Computed values

Crystal; Symmetry; Theory; Remark; Result
CsPt8Si8; P4/m; r²SCAN; -; net spin moment 0.00 μ_B/atom
NdSb5O12; R-3m; HSE06; 4f levels left out; computed E_gap 4.69 eV
protactinium palladium gallium antimonide (PaPdGa4Sb); P4/mmm; r²SCAN; -; "ρ 8.95 g/cm³; decomposition energy (negative if stable) 64 meV/atom; cohesive energy (E_coh) 3.91 eV per atom; D(EF) 0.62 per eV per atom"
intermetallic MnCoPtAl; P4/nmm; r²SCAN; -; B0 192 GPa